DFT results

## GaBaH5 (P2_1)
DD-RSH-CAM results
calculated band gap: 5.09 eV

## BiZnAsO (R-3m)
CAM-B3LYP results
calculated band gap: 2.66 eV

## NbTaSn2O7 (Cm), +1% uniaxial strain along [001]
PBEsol results
calculated band gap: 1.57 eV

## CuAl2-type NiTa2, on the lattice of Ta2Si
HSE06 results
calculated band gap: 0.00 eV
expt.: unstrained NiTa2 (C16, I4/mcm): band gap 0 eV (a metal, no gap)

## Al3BN2Sb2 (P3m1)
HISS results
calculated band gap: 0.00 eV

## NbTaCS2 (C2/m)
HISS results
calculated band gap: 0.00 eV

## Ca4NPTe (Cmcm), on the lattice of Ca4NAsTe
r2SCAN results
calculated band gap: 1.11 eV

## KRb2F3 (I4/mmm)
HSE06 results
calculated band gap: 5.07 eV

## RuLaBa2O6 (P-1), +0.5% biaxial strain in the (100) plane
TPSSh results
remark: not the ground state
calculated band gap: 1.47 eV

## Zn2Pt2Ba (I4/mmm), +1.12% shear strain between [100] and [001]
HISS results
calculated band gap: 0.00 eV

## HfMg2O4 (Imma)
HISS+SOC results
calculated band gap: 6.85 eV

## RbSiH2 (C2), +2% biaxial strain in the (100) plane
WC results
calculated band gap: 2.16 eV